TaNbRu in I4mm by PET-MAD-S 1.6 (machine-learned potential) => Voigt–Reuss–Hill shear modulus 89.42 GPa, E_VRH 231.7 GPa, single-crystal elastic constant C11 304.0 GPa, single-crystal elastic constant C12 159.8 GPa, single-crystal elastic constant C13 125.8 GPa, single-crystal elastic constant C33 276.9 GPa
K2H2Te in C2/c by PBEsol => Voigt–Reuss–Hill shear modulus 5.26 GPa, E_VRH 14.11 GPa, Poisson's ratio from the Hill-averaged bulk and shear moduli 0.343, polycrystalline longitudinal elastic wave velocity vl 2.885 km/s, polycrystalline shear wave velocity 1.410 km/s